First-principles data

| Crystal | Symmetry | System | Method | Remark | Result | expt. |
|---|---|---|---|---|---|---|
| rhombohedral SnPbSSe | R3m | - | PET-OMAD-S (machine-learned potential) | - | bulk modulus B0 52 GPa | - |
| tetragonal CdSn2ZnO4 | P4mm | at p = 6 GPa | PBE+D3(BJ) | - | atomic volume 14 A^3/atom | - |
| monoclinic Cs2LiGaH4F2 | C2/m | +2% axial strain in the [001] direction | GGA-PBEsol | - | calculated E_gap 2.3 eV | - |
| AlB2N3 | C2/m | at 1 GPa | r²SCAN+rVV10 | - | unit cell dimension a 13.43 Å; lattice parameter b 2.657 Å; length of lattice vector c 8.007 Å; theoretical density 2.502 g/cm^3; average distance from each atom to its closest neighbor 1.485 Å; shortest center-to-vertex distance in the B coordination polyhedron 1.408 Å | - |
| B1 NbC | - | - | LDA | - | theoretical density 8.019 g/cm^3; average distance from each atom to its closest neighbor 2.215 Å; unit cell dimension a 4.429 Å; mean C-site bond distance (CN = 6) 2.215 Å | density 7.8 g/cm³ (298 K), a = 4.461 Å (γ, fcc (rock-salt)) |
| GeSe | - | sheet, -2% uniaxial strain in its plane, at right angles to a shortest lattice vector | PET-OMAD-S (machine-learned potential) | - | strain energy 0.933 meV per atom; uniaxial membrane stress (negative in compression) -0.369 N/m | - |
| tetragonal BaAg2Se2 | I4/mmm | - | WC | - | elastic stiffness c33 93.89 GPa; elastic stiffness c44 18.99 GPa; ν (Hill average) 0.323; polycrystalline longitudinal sound velocity 3.578 km/s; polycrystalline shear wave velocity 1.828 km/s; θD from elastic constants 210.3 K | - |
| YSc4InN6 | Cm | +1% biaxial strain in the (100) plane | r²SCAN | - | unit cell dimension a 14.09 Å; lattice parameter b 3.295 Å; length of lattice vector c 6.577 Å; theoretical density 5.225 g/cm^3; average distance from each atom to its closest neighbor 2.246 Å; shortest center-to-vertex distance in the N coordination polyhedron 2.193 Å | - |
| sodalite-type Cd4Al6O12S | - | - | AM05 | - | calculated E_gap 2.9 eV | - |
| trigonal Sc2Ge2Te5 | P-3m1 | - | GGA-PBE | - | calculated lowest direct bandgap 0.839 eV | - |
| monoclinic Ir2Pt2GeSi3 | Pm | - | r²SCAN | - | formation energy from the elements -0.7 eV atom⁻¹ | - |
| MoSSe | - | isolated sheet | GFN1-xTB (tight binding) | - | electron effective mass m* 0.57 m₀ | - |
| orthorhombic Hf2ZrTaSi4 | Pmm2 | - | GGA-PBEsol | - | atomic volume 17 A^3/atom | - |
| trigonal Cd3SSeTe | P3m1 | - | r²SCAN | - | Hill-averaged shear modulus GH 15.36 GPa; Young's modulus E in the Hill approximation 41.77 GPa; elastic stiffness c11 74.94 GPa; elastic stiffness c12 38.46 GPa; elastic stiffness c13 34.85 GPa | - |
| BaSrPt10 | P6/mmm | - | GGA-PBE | - | atomic volume 19 A^3/atom | - |
| rhombohedral ordered Sc0.5In0.5N | R-3m | -4.5% strain along [0001], no Poisson relaxation | GGA-PBEsol | without LO-TO splitting | ω_max(Γ) 612 1/cm | - |
| InBNSb | Cm | - | PBE+D3(BJ) | - | formation energy from the elements 0.4 eV atom⁻¹ | - |
| monoclinic Sr2ZrRuO6 | C2/m | +1% axial strain in the [100] direction | GGA-PBE | - | net magnetization 0.2 μB/atom | - |
| cubic MoNbCo4 | F-43m | - | GGA-PBE | - | density of electronic states g(E) within roughly 0.2 eV on either side of the Fermi level 1.801 states/eV per atom | - |
| hexagonal Sr3MnSb2O9 | P63/mmc | - | PBE+U | - | formation energy from the elements -2.5 eV atom⁻¹ | - |
| trigonal PbCdTe2 | P3m1 | - | GGA-PBE | - | formation energy from the elements -0.3 eV atom⁻¹ | - |
| cubic Mn3Ga | Pm-3n | +1% axial strain in the [111] direction | PET-OMat-S (machine-learned potential) | - | atomic volume 12 A^3/atom | - |
| monoclinic ordered Sb2S1.5Te1.5 | C2/m | - | LDA | - | atomic volume 28 A^3/atom | - |
| TaTe2 | - | isolated sheet | r²SCAN | - | softest optical mode frequency at q = 0 (negative if unstable) 97.99 1/cm | - |